Calculations on the Co3Al(110) surface (space group Fm-3m) (slab thickness = 5.9 Å) with HSE yield a theoretical energy gap of 0.00 eV.